First-principles data

Task: estimate the transition-state theory on ωB97M-V//r2SCAN+rVV10 result for MoO2Cl2 adsorbed on a full inhibitor layer of butyl(dimethylamino)dimethylsilane (bound by SiMe2(nBu)(NMe2) + H* → SiC6H15* + C2H7N; 2.7 per nm²), less one molecule per cell, on amorphous Al₂O₃ with 7.2×10¹⁴ OH/cm² (surface cell area 1.11 nm²) (remark: not checked against measurements; one patch of a glass that a learned potential made; the reference layer relaxed to a lower form; the slab has a lower form; with estimated vibrations).
Answer: Arrhenius E_a for molecular desorption at 400 °C 1.05 eV, log10 of the rate coefficient for molecular desorption in s⁻¹ at 250 °C 8.1, log10 of the rate coefficient for molecular desorption in s⁻¹ at 400 °C 10.4 and log10 of the rate coefficient for molecular desorption in s⁻¹ at 550 °C 11.8